compound	system	theory	remark	initial-state In 1s binding energy relative to the average for indium in the defect-free film [eV]	initial-state chemical shift of the In 1s XPS binding energy from the same atom's defect-free value [eV]
amorphous InGaZnO4	In atom (bonded to 6 O and 1 H; to 6 O without the defect; 2.08 Å from the defect) at an O vacancy holding one H (charge -1; as H on metal; the missing O was bonded to 2 In, 1 Ga and 1 Zn; nearest metals In at 1.6 Å, In at 2.0 Å, Zn at 2.2 Å, Ga at 3.3 Å and Ga at 3.4 Å)	DFT (r2SCAN)	not checked against measurements; a learned potential made the glass; metals trap two of the electrons, and in HSE06 such forms are almost never as stable as charge +1; without the cell's charged background, about 0.2 eV higher per unit of positive charge; with the core hole its sign may differ	0.22	0.37